Simulation summary

Calculations on Bi2MnF12 (P1) (at 300 K) with r2SCAN+U yield an intragranular κ_lat along the a axis (grain size 100 nm) of 0.90 W/(m·K), a b-axis lattice thermal conductivity of a single 100 nm grain of 0.53 W/(m·K) and a κ_L along c in a single 100 nm grain of 0.78 W/(m·K). With r2SCAN+U, we obtain for SrMn4O8 (C2/m) (at 300 K) a 50% thermal conductivity accumulation frequency at 100 nm grain size of 152 1/cm and a 90% thermal conductivity accumulation frequency at 100 nm grain size of 356 1/cm. With DFT (r2SCAN), we obtain for Mg2C (Fm-3m) a frequency of the highest phonon mode of 580 1/cm, a highest LO phonon frequency at Γ of 580 1/cm, an average phonon frequency ⟨ω⟩ of 344 1/cm, a Debye temperature from the mean lattice vibrational frequency of 660 K, a widest gap in the phonon density of states of 0 1/cm and a vibrational energy at 0 K of 64.0 meV atom⁻¹. With DFT (r2SCAN), we obtain for Mg4NF5 (C2/m) a Fröhlich coupling constant α for electrons of 3.93, an electron polaron stabilization energy of 207 meV, a m*_pol (electron) of 1.2 mₑ and an average LO phonon energy of 50 meV. With DFT (r2SCAN), we obtain for Y2WO6 (P212121) a highest linear electro-optical (Pockels) coefficient of 0.23 pm/V, a largest product of the cubed refractive index and the Pockels coefficient of 2.10 pm/V and a maximum n³r/ε with ε along the applied field of 0.12 pm/V. Calculations on holes in ZnC2S2O6F6 (R-3) with HSE06+SOC yield a thermoelectric power at 300 K and a carrier density of 1e+18 cm⁻³ of 750 uV/K, a thermoelectric power at 300 K and a carrier density of 1e+19 cm⁻³ of 552 uV/K, a thermoelectric power at 300 K and a carrier density of 1e+20 cm⁻³ of 353 uV/K and a thermoelectric power at 300 K and a carrier density of 1e+21 cm⁻³ of 152 uV/K. With DFT (r2SCAN), we obtain for G-phase Ti6Ni7Al16 a titanium phonon band centre of 202 1/cm, a nickel phonon band centre of 198 1/cm and an aluminum phonon band centre of 308 1/cm. Calculations on cubic spinel CoFe2O4 (at 300 K) with r2SCAN+U yield a median mean free path of heat carriers of 160 nm, a median group velocity of heat-carrying phonons of 3.7 km/s and a τ_median of heat-conducting phonons of 43 ps. Calculations on holes in Ba2MgP2 (Cmc21) with HSE06+SOC yield a thermoelectric power at 300 K and a carrier density of 1e+18 cm⁻³ of 464 uV/K, a thermoelectric power at 300 K and a carrier density of 1e+19 cm⁻³ of 271 uV/K, a thermoelectric power at 300 K and a carrier density of 1e+20 cm⁻³ of 118 uV/K and a thermoelectric power at 300 K and a carrier density of 1e+21 cm⁻³ of 61 uV/K. Calculations on Ti8ON7 (Fm-3m) with DFT (r2SCAN) yield an orientation-averaged linear expansion coefficient α(300 K) of 6.5 ×10⁻⁶ K⁻¹, an average linear thermal expansion coefficient between 300 and 1000 K of 8.1 ×10⁻⁶ K⁻¹, a full-QHA average linear expansion coefficient α at 300 K of 6.7 ×10⁻⁶ K⁻¹, an electronic part of the thermal expansion of 0.1 ×10⁻⁶ K⁻¹, a Gruneisen constant at 300 K of 1.66 and a thermal pressure slope α_V·K_T at 300 K of 5.4 MPa/K. With r2SCAN+rVV10, we obtain for K6IBr5 (C2/m) a potassium phonon band centre of 112 1/cm, an iodine phonon band centre of 64 1/cm and a bromine phonon band centre of 75 1/cm. Calculations on Ca5VN5 (Pbcm) with hybrid DFT (HSE06) yield a high-frequency relative permittivity of 5.29, a refraction index of 2.30, a birefringence Δn of 0.021, a normal-incidence reflectivity from ε_∞ of 0.155 and an electronic polarizability α_e of 23.6 Å³ per formula unit. Calculations on CoGe (Pnma) (at 600 K) with DFT (r2SCAN) yield a 50% thermal conductivity accumulation frequency at 100 nm grain size of 113 1/cm and a 90% thermal conductivity accumulation frequency at 100 nm grain size of 220 1/cm. Calculations on SnTeSe (C2/m) (at 600 K) with r2SCAN+rVV10 yield a lattice contribution to the thermal conductivity of 1.6 W/(m·K), a lattice thermal conductivity without isotope scattering of 1.6 W/(m·K), a κ_lat (grain size 100 nm) of 1.3 W/(m·K), a phonon thermal diffusivity of 1.2 mm²/s, a C_V of 1.39 MJ/(m³ K) and a mode-heat-capacity-weighted average anharmonic linewidth as a percentage of frequency of 5.3. With r2SCAN+SOC, we obtain for electron transport in Hf3Pt4Bi2Sb2 (I-42m) (remark: The undoped crystal's own electrons and holes change the coefficient by 10 μV/K or more up to 10¹⁸ per cm³ at 600 K and up to 10¹⁹ at 900 K, and the second set's often at heavier doping and lower temperature too. Those values hang on the gap, and on giving electrons and holes the same relaxation time. HSE06 gives these bands a gap of 0.71 eV) a maximum power factor divided by relaxation time at 300 K with a Seebeck coefficient magnitude of at least 100 μV/K of 3.2 ×10¹⁰ W/(m K² s), a maximum power factor divided by relaxation time at 600 K with a Seebeck coefficient magnitude of at least 100 μV/K of 8.6 ×10¹⁰ W/(m K² s) and a maximum power factor divided by relaxation time at 900 K with a Seebeck coefficient magnitude of at least 100 μV/K of 23 ×10¹⁰ W/(m K² s). Calculations on electron transport in hexagonal Y2O2S (P-3m1) with HSE06+SOC yield a maximum power factor divided by relaxation time at 300 K of 6.7 ×10¹⁰ W/(m K² s), a maximum power factor divided by relaxation time at 600 K of 22 ×10¹⁰ W/(m K² s) and a maximum power factor divided by relaxation time at 900 K of 42 ×10¹⁰ W/(m K² s). With r2SCAN+U and HSE06, we obtain for MnCrAsO6 (P4_2nm) (remark: signs depend on the cell's orientation) a piezoelectric coefficient d15 of 1.0 pC/N, a piezoelectric coefficient d31 of 0.4 pC/N and a piezoelectric coefficient d33 of -0.5 pC/N. Calculations on LiLuSiO4 (Pnma) with DFT (r2SCAN) yield a calculated minimum direct energy gap of 5.42 eV. Calculations on electron transport in SrSnO3 (R-3c) with HSE06+SOC yield a thermoelectric power at 600 K and a carrier density of 1e+18 cm⁻³ of -438 uV/K, a thermoelectric power at 600 K and a carrier density of 1e+19 cm⁻³ of -245 uV/K and a thermoelectric power at 600 K and a carrier density of 1e+20 cm⁻³ of -88 uV/K. Calculations on Ti4CN (P21/c) with DFT (r2SCAN) yield an electron–phonon mass-enhancement parameter λ of 0.35, a percentage of the electron-phonon coupling constant λ from the three lowest branches of 12 %, a T_c of 0.17 K, an anisotropic superconducting transition temperature of 0.20 K, a McMillan T_c of 0.19 K and an Allen-Dynes superconducting critical temperature of 0.19 K. Calculations on Ba2SrCaS4 (P2/m) (at 300 K) with r2SCAN+rVV10 yield a phonon frequency below which 50% of the heat is carried of 41 1/cm and a phonon frequency below which 90% of the heat is carried of 106 1/cm. With DFT (r2SCAN), we obtain for Cu2FeSnS4 (P-42m) (at 300 K) a median mean free path of heat carriers of 140 nm, a median group velocity of heat-carrying phonons of 2.3 km/s and a τ_median of heat-conducting phonons of 57 ps. Calculations on CaHPO3·H2O (P2_1/c) with r2SCAN+rVV10 and r2SCAN yield a most intense Raman peak of 2495 1/cm, an area % of the strongest Raman peak of 19, a Raman scattering efficiency of the most intense mode of 58 ×10⁻⁹ per cm per sr, a total Raman scattering efficiency S of 300 ×10⁻⁹ per cm per sr and an orientationally averaged clamped-ion permittivity of 2.57. Calculations on HgCN2 (P2_1/c) with r2SCAN+rVV10 and r2SCAN yield an average LO phonon energy of 28 meV. With DFT (r2SCAN), we obtain for the XPS Se 3d signal of BaSeS2 (P-42_1m) (reference: 2H-NbSe2, in space group 194) a binding energy below the valence band edge of 54.98 eV, a core-level shift of 1.88 eV, an initial-state core-level shift of 1.11 eV and a final-state part of the XPS binding energy shift of 0.77 eV. With r2SCAN+SOC, we obtain for electron transport in Ti2InC MAX phase (remark: The undoped crystal's own electrons and holes change the coefficient by 10 μV/K or more up to 10²¹ per cm³ at 300 K, up to 10²¹ at 600 K and up to 10²¹ at 900 K, and the second set's often at heavier doping and lower temperature too. Those values, of which some even have their sign reversed, hang on the overlap, and on giving electrons and holes the same relaxation time. r2SCAN can close a real gap. HSE06 gives these bands no gap) a thermoelectric power at 300 K and a carrier density of 1e+18 cm⁻³ of 7 uV/K, a thermoelectric power at 300 K and a carrier density of 1e+19 cm⁻³ of 7 uV/K, a thermoelectric power at 300 K and a carrier density of 1e+20 cm⁻³ of 7 uV/K and a thermoelectric power at 300 K and a carrier density of 1e+21 cm⁻³ of 6 uV/K. Calculations on electron transport in MoP2 (Cmc2_1) with r2SCAN+SOC (remark: The undoped crystal's own electrons and holes change the coefficient by 10 μV/K or more up to 10²¹ per cm³ at 300 K, up to 10²¹ at 600 K and up to 10²¹ at 900 K, and the second set's often at heavier doping and lower temperature too. Those values, of which some even have their sign reversed, hang on the overlap, and on giving electrons and holes the same relaxation time. r2SCAN can close a real gap. HSE06 gives these bands no gap) yield a thermoelectric power at 900 K and a carrier density of 1e+18 cm⁻³ of -4 uV/K, a thermoelectric power at 900 K and a carrier density of 1e+19 cm⁻³ of -4 uV/K, a thermoelectric power at 900 K and a carrier density of 1e+20 cm⁻³ of -4 uV/K and a thermoelectric power at 900 K and a carrier density of 1e+21 cm⁻³ of -12 uV/K. Calculations on holes in KAsF6 (R-3) with HSE06+SOC (remark: The holes are so heavy that they may hop rather than move in bands, which the calculation assumes) yield a thermoelectric power at 900 K and a carrier density of 1e+18 cm⁻³ of 916 uV/K, a thermoelectric power at 900 K and a carrier density of 1e+19 cm⁻³ of 718 uV/K, a thermoelectric power at 900 K and a carrier density of 1e+20 cm⁻³ of 520 uV/K and a thermoelectric power at 900 K and a carrier density of 1e+21 cm⁻³ of 322 uV/K. With r2SCAN+rVV10, we obtain for NiSiSe3 (C2/m) (at 300 K) a lattice thermal conductivity along the a axis of 1.0 W/(m·K), a LTC along the b-axis of 26 W/(m·K) and a κ_L along c of 1.2 W/(m·K). With PBEsol+U, we obtain for MgCrF6 (R-3) (remark: without LO-TO splitting) a highest optical phonon frequency at Γ of 640 1/cm. With r2SCAN and HSE06, we obtain for Er2Cu(SO4)2(TeO3)2 (P-1) a wavenumber of the highest-lying longitudinal polar phonon of 1252 1/cm. Calculations on electron transport in cotunnite HfO2 with HSE06+SOC yield a maximum power factor divided by relaxation time at 300 K of 4.4 ×10¹⁰ W/(m K² s), a maximum power factor divided by relaxation time at 600 K of 12 ×10¹⁰ W/(m K² s) and a maximum power factor divided by relaxation time at 900 K of 20 ×10¹⁰ W/(m K² s).